We ran r2SCAN+rVV10 on rescaled r2SCAN geometries on O bound to the C vacancy in W2C (space group P-31m, no. 162) (the lowest of the inequivalent C sites) (remark: not checked against measurements; includes the vacancy's move to another kind of site) and found that its log10 of the vacancies per host atom needed to trap half of the O (100 °C) is -10.0, its log10 of the vacancies per host atom needed to trap half of the O (400 °C) is -5.7 and its log10 of the vacancies per host atom needed to trap half of the O (800 °C) is -3.8.

When O bound to the V vacancy in VC (space group Fm-3m, no. 225) is calculated with DFT (r2SCAN) (remark: not checked against measurements; run without spin, though r2SCAN would give the crystal moments; the lone vacancy reconstructs, with host C displaced off the lattice sites), the log10 of the vacancies per host atom needed to trap half of the O (100 °C) is -48.9, the log10 of the vacancies per host atom needed to trap half of the O (400 °C) is -26.8 and the log10 of the vacancies per host atom needed to trap half of the O (800 °C) is -16.5.